First-principles data

* isolated system of one neutral beryllium atom and one neutral manganese atom, different orbitals for different spins, lowest state found: scalar-relativistic r²SCAN expectation value of S² (0.35 Å apart) 0.75, expectation value of S² (0.4 Å apart) 0.75, expectation value of S² (0.45 Å apart) 0.75, expectation value of S² (0.5 Å apart) 0.75, expectation value of S² (0.6 Å apart) 0.75, expectation value of S² (0.7 Å apart) 0.75
* an isolated pair of neutral Al and Y atoms, lowest electronic state found, spin-unrestricted: scalar-relativistic r²SCAN expectation value of S² (1.1 Å apart) 6.10, expectation value of S² (1.2 Å apart) 0.00, expectation value of S² (1.3 Å apart) 0.00, expectation value of S² (1.4 Å apart) 0.00, expectation value of S² (1.5 Å apart) 0.00, expectation value of S² (1.6 Å apart) 0.00
* isolated system of one neutral iron atom and one neutral mercury atom, different orbitals for different spins, lowest state found: scalar-relativistic r²SCAN expectation value of S² (1.4 Å apart) 2.11, expectation value of S² (1.5 Å apart) 2.43, expectation value of S² (1.6 Å apart) 6.14, expectation value of S² (1.8 Å apart) 6.08, expectation value of S² (2 Å apart) 6.07, expectation value of S² (2.2 Å apart) 6.06
* an isolated pair of neutral Mn and Pt atoms, lowest electronic state found, spin-unrestricted: scalar-relativistic r²SCAN expectation value of S² (0.3 Å apart) 0.76, expectation value of S² (0.35 Å apart) 0.75, expectation value of S² (0.4 Å apart) 3.76, expectation value of S² (0.45 Å apart) 3.76, expectation value of S² (0.5 Å apart) 3.76, expectation value of S² (0.6 Å apart) 3.76